Computed values

- near-interface V_N in a pseudomorphic Al$_{0.5}$Ga$_{0.5}$N/GaN(0001) heterostructure, 6.2 Å into the GaN from interface 2 (N-face (000$\bar{1}$) GaN against Al$_{0.5}$Ga$_{0.5}$N), site bonded to 4 Ga: HSE06 (remark: one site in one model; this method missed its lab check) position of the vertical 0 → +1 level above the top of the valence band of GaN 2.30 eV, lattice relaxation energy following the vertical 0 → +1 transition 0.81 eV, ΔQ (+1/0) 3.2 amu^½ Å